DFT results

r²SCAN predicts that Fe4Ni3 [P-1, no. 2] has a volume per atom of 11.3 Å^3/atom.

r2SCAN+rVV10 gives HgCd7Te8 [F-43m] a crystal density of 6.02 g/cm^3, a signed distance to the hull of all other phases (positive above) of 2 meV/atom and a cohesive energy of the solid of 2.35 eV/atom.

r²SCAN predicts that Ce3As2N2 [C2/m, no. 12] has a volume per atom of 20.9 Å^3/atom.

PBEsol+DMFT at 600 K, paramagnetic gives Ba4FeNbO8 [Cmmm, no. 65] (double counting: following, bands: pbesol, kelvin: 600) an E_g (DMFT, paramagnetic) of 2.0 eV, a largest PM-state long-lived site magnetic moment along one axis calculated with DMFT of 4.71 μ_B and a largest equal-time local moment along one axis in DMFT of 4.73 μ_B.